Calculated properties

Crystal & Symmetry & Theory & Result \\
\hline
tetragonal NbFeAl$_2$ & P4/mmm, tetragonal & r2SCAN meta-GGA & average net Bader charge per Nb atom 0.08 e; average net Bader charge per Fe atom -2.32 e; average net Bader charge per Al atom 1.12 e \\
cubic La$_5$Ru$_3$Al$_2$ & I2$_1$3, cubic & r2SCAN meta-GGA & ε$_2$^inter(3 eV) 17; ε$_2$^inter(5 eV) 7.0 \\
orthorhombic Sr$_2$CaAs$_2$ & Ibam, orthorhombic & r2SCAN+rVV10 shifted to the HSE06 gap & long-wavelength refractive index 2.66; ε$_∞$ 7.06; n(589 nm) 3.27; static electronic birefringence 0.123; optical anisotropy Δn (589 nm) 0.210; photon energy hν at the 1 per micron onset of direct absorption 1.97 eV \\
hexagonal Rb$_2$Ni$_3$S$_4$ & P6$_3$/mmc, hexagonal & HSE06 hybrid DFT & computed band-gap energy 2.3 eV \\
hexagonal Sc$_6$AlAs$_2$ & P-62m, hexagonal & r2SCAN meta-GGA & μ_Al -0.06 Bohr magnetons \\
La2Rh4CuSb3 & P-4m2 & r2SCAN meta-GGA & unscreened intraband plasma energy 2.93 eV; minimum unscreened ħω_p over polarizations 2.04 eV; lowest plasmon frequency 13.75 eV; solar absorptance α$_s$ (opaque) 48 %; fraction of daylight transmitted by a 10-nm-thick film 29 %; width of the hyperbolic frequency range 0.00 eV \\
BaZn2F6 & P-31m & r2SCAN meta-GGA & bulk elastic modulus 67 GPa \\
monoclinic Ag$_3$CuRh$_2$O$_6$ & C2/m, monoclinic & r2SCAN+U & net magnetic moment μ 0.2 μB/atom \\
Gd2Mo4O15 & P-1 & r2SCAN meta-GGA & C44 33.0 GPa; C55 29.0 GPa; C66 37.6 GPa; C14 -0.2 GPa; C15 3.1 GPa; C16 -5.1 GPa \\
orthorhombic Na$_3$CuH$_4$ & Pmn2$_1$, orthorhombic & r2SCAN meta-GGA & minimum Cu–H interatomic distance 1.62 Å; minimum Na–H interatomic distance 2.15 Å \\
AlTaO4 & Pnc2 & r2SCAN meta-GGA & energy separation between the two highest valence bands 0.27 eV \\
monoclinic CsCdRuCl$_6$ & C2, monoclinic & r2SCAN+rVV10 & net magnetic moment μ 0.1 μB/atom \\